formula; case; theory; remark; interaction energy ΔE_int at 1.8 Å [eV]; interaction energy ΔE_int at 2 Å [eV]; interaction energy ΔE_int at 2.2 Å [eV]; interaction energy ΔE_int at 2.4 Å [eV]; interaction energy ΔE_int at 2.6 Å [eV]; interaction energy ΔE_int at 2.8 Å [eV]
isolated neutral Ne–Ru atom pair; most stable electronic state found, E = 0 for the dissociated atoms; scalar-relativistic ωB97M-V; not checked against measurements; 2.399; 1.189; 0.571; 0.289; 0.153; 0.083